DFT results

| formula | symmetry | system | theory | theoretical minimum vertical band gap [eV] |
|---|---|---|---|---|
| Rb5AuI4 | I4/mmm, #139 | (001) plane strained biaxially by +1.5%, remaining dimensions unchanged | HISS | 3.556 |